Calculated properties

r2SCAN+rVV10 run on Na4Ba3As4 in No. 71 finished: minimum As–As interatomic distance = 2.51 Å, Na–As nearest-neighbor distance = 2.94 Å, Ba–As nearest-neighbor distance = 3.38 Å, Na–Ba nearest-neighbor distance = 3.44 Å
DFT-r2SCAN run on Sr2Pt4BiAs3 in P-4m2 finished: Pt–As nearest-neighbor distance = 2.43 Å, Pt–Bi nearest-neighbor distance = 2.73 Å, Sr–Pt nearest-neighbor distance = 3.34 Å
DFT-r2SCAN run on Ca6Ag2S in No. 14 finished: Ca–S nearest-neighbor distance = 2.76 Å, Ca–Ag nearest-neighbor distance = 3.08 Å
r2SCAN+rVV10 run on CsNa2Pu2Br7 in No. 139 finished: Pu–Br nearest-neighbor distance = 2.92 Å, Na–Br nearest-neighbor distance = 2.96 Å, Cs–Br nearest-neighbor distance = 4.09 Å
DFT-r2SCAN run on Sc3PdC4 in Immm finished: minimum C–C interatomic distance = 1.44 Å, Pd–C nearest-neighbor distance = 2.20 Å, Sc–C nearest-neighbor distance = 2.32 Å
r2SCAN+rVV10 run on CaMo6Te6 in No. 174 finished: minimum Mo–Mo interatomic distance = 2.62 Å, Mo–Te nearest-neighbor distance = 2.81 Å, Ca–Te nearest-neighbor distance = 3.30 Å
r2SCAN+rVV10 run on RbAlCl4 in No. 62 finished: Al–Cl nearest-neighbor distance = 2.14 Å, Rb–Cl nearest-neighbor distance = 3.30 Å
DFT-r2SCAN run on Pd2Au3Sn2 in No. 12 finished: Pd–Sn nearest-neighbor distance = 2.70 Å, minimum Au–Au interatomic distance = 2.84 Å